First-principles data

When the (010) facet of orthorhombic AlPt5 (Cmmm, orthorhombic) (t_film = 11.7 Å) is calculated with MEAM (force field), the surface energy is 2.3 J/m². We ran HISS on tetragonal Ga4V2Mg (I4/mmm, tetragonal) and found that its density of states within about 0.4 eV of the Fermi level is 0.360 states/eV per atom. When an antimony atom occupying a selenium lattice site in orthorhombic Cd2MgS2Se (Imm2, orthorhombic) (sublattice concentration 1/5) is calculated with TM, the net spin moment of the cell is 1 μB and the largest spin moment on one atom is 0.236 μB. When the (110) facet of tetragonal Rh4IrNb5 (P4/mmm, tetragonal) (t_film = 8.0 Å) is calculated with DFT-PBEsol, the density of states within about 0.2 eV of the Fermi level is 1.044 states/eV per atom.